Zr2Hf2C3O [R-3m]; optB88-vdW; density of states within about 0.4 eV of the Fermi energy 0.294 states/eV per atom
La2BiO2 [I4/mmm], Ag substituting for Bi, 1 in 5; GGA-PBEsol; density of states within about 0.4 eV of the Fermi energy 0.199 states/eV per atom
CuCo4Ti [F-43m], neutral point defect Va_{Cu}, 24-site supercell; OFR2 (remark: doubtful); density of states within about 0.4 eV of the Fermi energy 1.074 states/eV per atom; spin polarisation of the electronic states near the Fermi level -57.40 %; total magnetic moment per cell 19.39 μ_B; largest local magnetic moment (spin contribution) 1.472 μ_B
ordered Hf1.5Zr0.5Al [P-3m1]; GGA-PBEsol; density of states within about 0.4 eV of the Fermi energy 0.870 states/eV per atom; Hill-averaged shear modulus G_H 62.14 GPa; Young's modulus (Voigt–Reuss–Hill average) 158.3 GPa; highest phonon frequency at q = 0 for the cell used in the calculation 303.9 cm^-1; energy of mixing ΔE_mix (reference states: Zr2Al and Hf2Al, both in space group P63/mmc) 4.709 meV/atom; Hill-averaged Poisson ratio 0.274
GaNiCoSc [F-43m], neutral point defect Sc_{Ga}, 32-site supercell; r²SCAN+rVV10; density of states within about 0.4 eV of the Fermi energy 0.329 states/eV per atom; spin polarisation of the electronic states near the Fermi level 54.90 %; total magnetic moment per cell 8.059 μ_B; largest local magnetic moment (spin contribution) 1.202 μ_B
NiAs-type SnPt, point defect As_{Sn}, 1 out of 24; r²SCAN; density of states within about 0.4 eV of the Fermi energy 0.318 states/eV per atom
AuIn3Sn2S8 [R3m]; HSE; density of states within about 0.4 eV of the Fermi energy 0.054 states/eV per atom
V3GaN [Cmcm], neutral Ga-on-V antisite (site 2 of 2), 30-atom cell; GGA-PBEsol; density of states within about 0.4 eV of the Fermi energy 0.725 states/eV per atom
W3Nb4 [R-3m]; HSE; density of states within about 0.4 eV of the Fermi energy 0.733 states/eV per atom
AuNi2Se3 [P-3m1], point defect Pd_{Ni} (6-fold site), 1 out of 12; r²SCAN+rVV10; density of states within about 0.4 eV of the Fermi energy 0.324 states/eV per atom
ScPd2Ni [P4/mmm], Cu substituting for Ni, 12.5% Cu; MGGAC; density of states within about 0.4 eV of the Fermi energy 0.557 states/eV per atom; spin polarisation of the electronic states near the Fermi level -45.52 %; largest local magnetic moment (spin contribution) 0.390 μ_B
TaW5 [C2/m], neutral Ta-on-W antisite (site 1 of 3), 36-atom cell; HISS; density of states within about 0.4 eV of the Fermi energy 0.275 states/eV per atom
Pt2EuSi2 [Fmmm]; BEEF-vdW; density of states within about 0.4 eV of the Fermi energy 1.335 states/eV per atom; largest local magnetic moment (spin contribution) 6.496 μ_B
InNi6Sb [P-6m2]; r²SCAN+rVV10; density of states within about 0.4 eV of the Fermi energy 0.857 states/eV per atom
ordered Hf0.2Zr0.8Se1.4Te0.6 [P3m1]; rVV10; density of states within about 0.4 eV of the Fermi energy 0.259 states/eV per atom
V2CrS4 [P-1]; mBEEF (remark: doubtful); density of states within about 0.4 eV of the Fermi energy 0.194 states/eV per atom; largest local magnetic moment (spin contribution) 2.786 μ_B
Y2AgAl8 [Cmmm], Sn substituting for Al (site 2 of 3), 1 in 24; MS-PBEl; density of states within about 0.4 eV of the Fermi energy 0.372 states/eV per atom
Ta2TiCr2C5 [R3m], point defect Mn_{Ti}, 1 out of 4; GGA-PBEsol (remark: not the ground state; doubtful: the cells may differ in a second way, such as a distortion that only some of them made, so their differences needn't come from the stated change); density of states within about 0.4 eV of the Fermi energy 0.493 states/eV per atom; spin polarisation of the electronic states near the Fermi level 19.30 %; largest local magnetic moment (spin contribution) 1.659 μ_B
Al5Co2Ta [I4/mmm], neutral point defect Va_{Co}, 40-site supercell; GGA-PBEsol; density of states within about 0.4 eV of the Fermi energy 0.340 states/eV per atom
cubic palladium diselenide, point defect Zn_{Pd}, 1 out of 8; GGA-PBEsol; density of states within about 0.4 eV of the Fermi energy 0.566 states/eV per atom
TiAl3-type InPd3 [I4/mmm], vanadium on the In site, 1 out of 8; HISS; density of states within about 0.4 eV of the Fermi energy 0.275 states/eV per atom; spin polarisation of the electronic states near the Fermi level 1.84 %; largest local magnetic moment (spin contribution) 2.507 μ_B
Au3Ba4 [C2/m]; HISS; density of states within about 0.4 eV of the Fermi energy 0.601 states/eV per atom
SnTaS2Se2 [P-3m1], point defect Br_{S}, 1 out of 8; GGA-PBEsol; density of states within about 0.4 eV of the Fermi energy 0.407 states/eV per atom
Nb3Co3GeSi2 [P-6], Ga substituting for Si (next to 3 Co and 6 Nb), 25% Ga; LAK; density of states within about 0.4 eV of the Fermi energy 0.611 states/eV per atom; spin polarisation of the electronic states near the Fermi level -4.49 %; total magnetic moment per cell 9.613 μ_B; largest local magnetic moment (spin contribution) 1.411 μ_B